## L11 CoPt(11-20) slab, 8.0 Å film
DFT (LDA) results
E_vac − EF: 5.04 eV

## GaP (gallium phosphide) (#119), neutral phosphorus self-interstitial, under +1.2% of biaxial strain in the (001) plane, 32-atom cell
DFT-PBE results
maximum change in position of a host atom: 0.765 angstrom

## PdNiGeSi (#4)
DFT-PBEsol results
mean density of states in a window of roughly ±0.4 eV centred on EF: 0.336 states/eV per atom

## TiVGe₄ (titanium vanadium germanide) (#22)
r²SCAN+rVV10 results
mean density of states in a window of roughly ±0.4 eV centred on EF: 0.434 states/eV per atom